Simulation summary

When dissociation of adsorbed Rh(hfac)(CO)2 into adsorbed Rh(hfac)(CO) and adsorbed CO on Rh(111) carrying 15.9 preadsorbed Zn atoms per nm² (1.57 nm² cell, hfac: hexafluoroacetylacetonate) is calculated with harmonic transition-state theory on rev-vdW-DF2 (remark: this method missed its lab check on clean surfaces' barriers; the barrier may be too high, as the path starts above the reactants' lowest state; may be too fast, as any rise to the separated fragments isn't counted), the log10 of the forward rate coefficient in s⁻¹ at 200 °C is 4.9, the log10 of the forward rate coefficient in s⁻¹ at 300 °C is 6.6, the log10 of the forward rate coefficient in s⁻¹ at 400 °C is 7.8 and the log10 of the reactive sticking coefficient at 300 °C is -3.9.
When the (Si_B–C_B) defect complex in zincblende BN (charge +1, spin 1/2, about Cs symmetry, nucleus: Si with 4 N at 1.63 to 1.69 Å, part of the defect, 2.84 Å from the atom with the most spin) is calculated with hybrid DFT (HSE06) (remark: this charge is never the stable one; the isotropic part lacks core polarization), the ²⁹Si isotropic hyperfine coupling constant is 6.68 MHz and the anisotropic HF interaction constant b for ²⁹Si (defined by A∥ = a + 2b) is 0.57 MHz.
We ran hybrid DFT (HSE06) on H_i near the m-ZrO2(001)/a-SiO2 interface (0.7 Å into the amorphous SiO2 from interface 1, bonded to 1 O at charge +1, bonded to 1 Si at charge -1) (remark: one site in one model; its depth differs with its charge; this method missed its lab check; includes rebonding) and found that its mass-weighted atomic displacement on charge capture or emission, ΔQ (+1/-1) is 13.1 amu^½ Å.
When Ga on Hf's site next to Ga on Hf's site in HfZrO4 (Pc) (polar orthorhombic phase, Hf and Zr in alternate (001) planes, charge -1, spin 1/2, about C1 symmetry, nucleus: O with 2 Hf at 2.04 to 2.14 Å and 1 Zr at 2.15 Å, 4.92 Å from the atom with the most spin) is calculated with PBEsol on HSE06 geometries (remark: this charge is never the stable one), the isotropic hyperfine interaction with the oxygen-17 nucleus is -3.35 MHz, the A_dip(¹⁷O) (A∥ = A_iso + 2A_dip) is -5.97 MHz, the nuclear quadrupole coupling constant of ¹⁷O is 0.85 MHz and the spin density integrated over the atom's Voronoi cell is 0.037 electrons.
When a single Mo adatom on Al(111) with Zr in a quarter of its top layer is calculated with r2SCAN+rVV10 (remark: not checked against measurements; the adatom is metastable, as it's lower once it enters or rearranges the surface; functionals disagree on its spin; the added element's arrangement is assumed), the minimum activation energy for surface diffusion by hopping is 0.130 eV and the energy barrier for the exchange mechanism with a surface atom is 0.210 eV.
When C on Bi's site in BiSbTe3 (P2/m) (an ordered alloy) is calculated with DD-RSH-CAM (remark: an unsure finite-size correction; spin-orbit coupling matters here, and is left out; a charge may not be stable; this method missed its lab check), the trap level Et − Ev (+/0) is 0.17 eV, the trap depth Ec − Et (+/0) is 0.30 eV, the trap level Et − Ev (0/−) is 0.32 eV and the trap depth Ec − Et (0/−) is 0.15 eV.
We ran HSE06 ΔSCF on an added Si atom (bonded to 3 N at 1.68 to 1.70 Å; 1.3 Å into the GaN from the interface at the Ga face (0001) of GaN) at a Ga dangling bond (backed by three N) with Si in place of the Ga (charge +2; 1.3 Å into the GaN from the interface at the Ga face (0001) of GaN) in a stack of SiO2/GaN structure with polar interfaces (remark: atoms' shifts narrowly missed their lab check; one small model of the interface; the frozen core made Si's shifts 12% too large in test molecules; includes this model's interface dipole) and found that its Si 2p BE shift (reference: mean peak position inside the amorphous SiO2, defect absent) is 0.89 eV.
When an O atom (neighbours Ga at 1.89 Å (which has 4 O), Zn at 1.89 Å (3 O), Zn at 2.01 Å (4 O), Zn at 2.06 Å (4 O)) in amorphous Ga-Zn oxide (Ga:Zn = 1:5) (defect-free, quenched sample 2, 1 eV broadening, energy scale calibrated to ZnO's measured peak) is calculated with r2SCAN with half a core hole (remark: not checked against measurements; a learned potential made the glass), the O K-edge absorption cross section at the 1st of 3 peaks is 1.06 Mb, the O K-edge XAS peak cross-section (peak 2 of 3) is 1.15 Mb and the O K-edge absorption cross section at the 3rd of 3 peaks is 0.76 Mb.
When the gas-phase protolysis TaH2Cp2F + HF → TaHCp2F2 + H2 is calculated with ωB97X-D3(BJ), the first reactant's reacting Ta–H bond length is 1.74 Å, the MBO(Ta–H) for the reacting bond in the first reactant is 0.84, the Hirshfeld stockholder charge of the first reactant's tantalum atom is 0.40 e, the H–F bond length (reacting bond, second reactant) is 0.93 Å and the H–F Mayer bond order in the second reactant (reacting bond) is 0.97.
We ran LAK on r2SCAN geometries on AlSb (F-43m) with Te on 1.56% of the Sb sites (2.7×10²⁰ cm⁻³) (periodic array of neutral dopants, at the undoped r2SCAN+rVV10 lattice, no spin-orbit coupling) (remark: the same calculation in HSE06 missed its lab check) and found that its Fermi level with the valence band maximum set to zero is 1.746 eV, its optical (conductivity) effective mass of electrons is 0.387 m_e and its bare free-carrier plasmon energy is 0.977 eV.
We ran hybrid DFT (HSE06) on the point defect Tc_Si in beta-Si3N4 (P63/m) (net spin 2 μB at charge -5 and 1 μB at charge -6) (remark: an unsure charge correction) and found that its mass-weighted structural difference ΔQ = (Σ mi ΔR_i²)^½ between charge states -5 and -6 is 1.36 amu^½ Å and its maximum atomic displacement between charge states -5 and -6 is 0.09 Å.
When the point defect Bi_N in Ti2N (P42/mnm) (rich limits set by the pure elements or spontaneous vacancies, ignoring other compounds) is calculated with DFT (r2SCAN) (remark: not checked against measurements), the solution energy of Bi under Ti-rich conditions, relative to bulk Bi is 6.64 eV and the solution energy of Bi under N-rich conditions, relative to bulk Bi is 11.05 eV.
We ran DD-r2SCAN on Zn on Ga's site next to a vacancy of O in β-Ga2O3 (C2/m) (in its lowest form at each charge) (remark: not checked against measurements) and found that its P_min (q = -1, EF at VBM), lowest principal value of the elastic dipole tensor Pij (P > 0 for expansion) is -6.1 eV, its intermediate principal value of the force dipole tensor (elastic dipole, positive for dilation of the crystal) in the -1 charge state, EF at the valence band top is 1.1 eV and its maximum principal elastic dipole, charge -1, EF − E_VBM = 0 (positive for expansion) is 2.9 eV.
We ran r2SCAN ΔSCF on r2SCAN+rVV10 geometries on a Hf atom (in Cl3Hf; bonded to 3 Cl, and to 3 O of the surface) of reacted HfCl4 (split into Cl3Hf (on O and Y) and Cl (on Y)) on hydroxylated bixbyite Y2O3(111) surface with 3.1 bridging OH groups per nm² (coverage 0.52 per nm²) (remark: not checked against measurements; other products may be lower; less sure for a transition metal in a compound) and found that its Hf 4f7/2 XPS peak shift in binding energy, referenced to Hf with 4 bonded Cl neighbours in HfCl4 vapour is -4.03 eV, its initial-state Hf 4f7/2 chemical shift referenced to Hf bonded to 4 Cl atoms in the free HfCl4 molecule is -2.90 eV and its Hf 4f7/2 final-state shift (screening part only) vs. Hf bonded to 4 Cl in HfCl4(g) is -1.13 eV.
We ran rev-vdW-DF2 on the reaction Ni(EtCp)2(g) + 14 NH3(g) → Ni(s) + 14 HCN(g) + 23 H2(g) (remark: this method missed its lab check, putting depositions too far uphill) and found that its ΔE_rxn (electronic) is 29.83 eV, its ΔG_rxn (200 °C, each gas at 1 bar) is 10.54 eV, its ΔG_rxn (300 °C, each gas at 1 bar) is 7.63 eV and its ΔG_rxn (400 °C, each gas at 1 bar) is 4.66 eV.
We ran PBE0-D3(BJ)/SMD//B3LYP-D4 with no outer waters on the aqueous conversion of [WO(C7H4O3)(OH)2(H2O)] (distorted octahedral, singlet, ligand bound by 1 carboxyl O and 1 phenolic O) to [WO2(C7H5O3)(OH)(H2O)] (octahedral, singlet, ligand bound by 1 carboxyl O and 1 phenolic O, protonated at carboxyl O) (balanced by liquid water; ligand, in any protonation state: salicylate) (remark: not checked against measurements) and found that its standard Gibbs free energy change at 25 °C is -6.6 kJ/mol.